First-principles data

Within harmonic transition-state theory on optB88-vdW//rev-vdW-DF2, the surface reaction N(CH$_{3}$)$_{2}$(ads) + NH$_{3}$(ads) → HN(CH$_{3}$)$_{2}$(ads) + NH$_{2}$(ads) on Mo(110) (remark: the same calculation in rev-vdW-DF2 missed its lab check on barriers) is found to have a log10 of the forward rate constant in s⁻¹ (200 °C, per site at unit coverages) of 5.2, a log10 of the forward rate constant in s⁻¹ (300 °C, per site at unit coverages) of 6.4, a log10 of the forward rate constant in s⁻¹ (400 °C, per site at unit coverages) of 7.3 and a log10 of the backward rate constant in s⁻¹ (300 °C, per site at unit coverages) of 6.5.